Simulation summary

Calculations on Zn on a lattice site in hcp cobalt (1 out of 36) with GGA-PBEsol yield a mean density of states in a window of roughly ±0.4 eV centred on E<sub>F</sub> of 1.007 states/eV per atom, a spin polarization around the Fermi energy of -46.07 %, a total magnetic moment per cell of 54.65 Bohr magnetons and a maximum site-projected spin moment of 1.599 Bohr magnetons. With GGA-PBEsol, we obtain for Zr substituting for Hf (site 2 of 2) in Hf<sub>3</sub>WSi<sub>8</sub> in Amm2, no. 38 (1 out of 12) (remark: doubtful: the cells may differ in a second way, such as a distortion that only some of them made, so their differences needn't come from the stated change) a mean density of states in a window of roughly ±0.4 eV centred on E<sub>F</sub> of 0.365 states/eV per atom. Calculations on a neutral vacant Ti site in TiW<sub>2</sub> in Cmmm, no. 65 (cell size N<sub>atoms</sub> = 36) with GGA-PBE yield a mean density of states in a window of roughly ±0.4 eV centred on E<sub>F</sub> of 0.950 states/eV per atom. Calculations on the (110) surface plane of CsCl-type cobalt aluminide (10.0 Å thick film) with GGA-PBEsol yield an average nearest-neighbor distance ⟨d<sub>NN</sub>⟩ of 2.414 angstrom, a film thickness (nucleus to nucleus) of 8.205 angstrom and a shortest interatomic contact of 2.372 angstrom. With r2SCAN+SOC, we obtain for ThReB4 in Cmmm (remark: doubtful: it includes the strain energy of another functional's geometry) a formation energy from the elements of -0.58 eV/atom. Calculations on a sheet of CeTe3 in Cmcm (2 layers) with PBE+D3(BJ) yield a calculated bandgap energy of 0.00 eV. With rVV10, we obtain for an ultrathin sheet of SnCuO<sub>2</sub> in Cm, no. 8 (2-layer) a DOS at E<sub>F</sub> of 0.270 states/eV per atom. With GGA-PBE, we obtain for the (001) surface plane of orthorhombic iron tetraboride (9.0 Å thick film) (remark: doubtful) an average nearest-neighbor distance ⟨d<sub>NN</sub>⟩ of 1.742 angstrom, a film thickness (nucleus to nucleus) of 7.325 angstrom and a shortest interatomic contact of 1.636 angstrom. Calculations on Al<sub>2</sub>NAs in P3m1, no. 156 with r²SCAN yield a V/N of 15.9 Å³ per atom. Calculations on W substituting for Ta in ZrTa<sub>2</sub>C<sub>3</sub> in P-3m1, no. 164 (1 out of 8) with optB88-vdW yield a mean density of states in a window of roughly ±0.4 eV centred on E<sub>F</sub> of 0.308 states/eV per atom. Calculations on the (110) surface of TiAu4 in I4/m (9.1 Å film) with LDA yield an average nearest-neighbor distance ⟨d<sub>NN</sub>⟩ of 2.733 angstrom, a film thickness (nucleus to nucleus) of 7.952 angstrom and a shortest interatomic contact of 2.678 angstrom. Calculations on the (0001) surface plane of α-quartz silica in P3<sub>1</sub>21, no. 152 (10.9 Å thick film) with LDA yield a calculated bandgap energy of 3.66 eV. In the lab, bulk SiO2 (quartz, P3121) shows a band gap of 9.0 eV (approximate). Calculations on the (110) surface of Cu3Zn in Pmmm (4.2 Å film) with GGA-PBEsol yield a work function φ of 4.72 eV. With HSE06@PBE, we obtain for the (11-20) surface of Zn2SSe in P3m1 (7.9 Å film) a calculated minimum direct band gap of 3.308 eV. Calculations on the (110) surface plane of zinc-blende gallium bismuthide (11.2 Å thick film) with r²SCAN yield a CBM depth below vacuum of 4.03 eV. Calculations on cesium chloride (CsCl) in Pm-3m, no. 221 with LDA yield a Voigt–Reuss–Hill shear modulus of 14.20 GPa, an isotropic Young's modulus in the Voigt–Reuss–Hill (VRH) scheme of 35.79 GPa, a second-order elastic constant C<sub>11</sub> of 44.49 GPa, a second-order elastic constant C<sub>12</sub> of 15.08 GPa, a second-order elastic constant C<sub>44</sub> of 13.87 GPa and a Voigt-Reuss-Hill Poisson ratio ν<sub>VRH</sub> of 0.260. Experimentally, CsCl (Pm-3m) has a shear modulus of 10 GPa (cubic, polycrystal, 293 K), a Young's modulus of 25 GPa (cubic, 293 K, polycrystal average from single-crystal data), a C11 of 36.8 GPa (B2, single crystal, 298 K), a C12 of 9.2 GPa (cesium chloride), a C44 of 8.04 GPa (CsCl type, single crystal, 298 K) and a Poisson's ratio of 0.27 (cubic, polycrystal, 293 K). With GGA-PBE, we obtain for AlGaN<sub>2</sub> in Cm, no. 8 a mean Ga–neighbor distance (4 nearest neighbors) of 1.972 angstrom and a mean Al–neighbor distance (4 nearest neighbors) of 1.904 angstrom. With GGA-PBEsol, we obtain for a neutral vacant O site in Ni<sub>8</sub>CO in P4/mmm, no. 123 (40-atom cell, chemical potentials of the pure elements) a formation energy E<sub>f</sub> of 0.59 eV. With GGA-PBEsol, we obtain for the (110) surface plane of VPtSi in F-43m, no. 216 (6.1 Å thick film) a surface energy σ of 1.98 J/m^2. With vdW-DF2, we obtain for Ge3Sn in P21/m a mean density of states in a window of roughly ±0.2 eV centred on E<sub>F</sub> of 0.117 states/eV per atom. With LDA, we obtain for the (11-20) surface plane of Mg<sub>2</sub>CdZnO<sub>4</sub> in P3m1, no. 156 (8.2 Å thick film) a surface energy σ of 1.23 J/m^2. With GGA-PBE, we obtain for a neutral P vacancy in zinc-blende AlP in F-43m (54-atom cell) (remark: doubtful) a total magnetic moment per cell of 0.924 Bohr magnetons. With GGA-PBEsol, we obtain for a neutral vacant Al site in 2H delafossite cuprous aluminate (cell size N<sub>atoms</sub> = 32) a maximum site-projected spin moment of 0.240 Bohr magnetons. With GGA-PBE, we obtain for zinc metasilicate (ZnSiO<sub>3</sub>) in C2/m, no. 12 (remark: doubtful: it includes the strain energy of another functional's geometry) a formation energy from the elements of -1.99 eV/atom. Measurements on ZnSiO3 (phase not stated) find a formation enthalpy of -2.612 eV/atom (298 K).